We ran GGA-PBEsol on monoclinic TiSi3O8 [#10] and found that its formation energy is -2.87 eV per atom.

We ran GGA-PBEsol on tetragonal Ir2NbTa [#123] (-0.8% biaxial strain in the (001) plane) and found that its density of states within about 0.2 eV of the Fermi level is 0.783 states/eV per atom, its energy relative to the unstrained cell is 2.985 meV/atom and its mean in-plane stress, positive in tension is -3.538 GPa.

We ran GGA-PBEsol on monoclinic WO3 [P21/c] (+1.2% shear strain between [010] and [100]) (remark: doubtful: the cells may differ in a second way, such as a distortion that only some of them made, so their differences needn't come from the stated change) and found that its electron effective mass is 0.40 electron masses. Experimentally, unstrained WO3 (P21/c) has an electron mass of 0.9 m_e (298 K, approximate value).

When tetragonal Ni2B [#140] (+2% biaxial strain in the (100) plane, other dimensions held) is calculated with GGA-PBE, the mean distance to the nearest neighbour is 2.149 Å, the shortest distance from Ni to its first shell of neighbours is 2.149 Å and the longest distance from Ni to its first shell of neighbours is 2.786 Å.

When trigonal PbSiCSn [#156] is calculated with GGA-PBEsol, the volume is 20.9 Å³ per atom.

We ran vdW-DF-cx on hexagonal VTa2C3 [#174] (on the lattice of Ta2VN3) and found that its density of states within about 0.2 eV of the Fermi level is 0.619 states/eV per atom.

We ran GGA-PBEsol on a sheet of ZrSnSe4 (+0.5% uniaxial strain in its plane, at right angles to a shortest lattice vector) and found that its lattice constant a is 3.704 Å, its lattice constant b is 6.732 Å, its mean distance to the nearest neighbour is 2.685 Å, its height between the outermost atoms is 3.193 Å, its shortest distance from Zr to its first shell of neighbours is 2.674 Å and its longest distance from Zr to its first shell of neighbours is 2.718 Å.

When Hf3CN2 [P21/m] (-2% biaxial strain in the (001) plane) is calculated with r²SCAN, the volume is 11.5 Å³ per atom.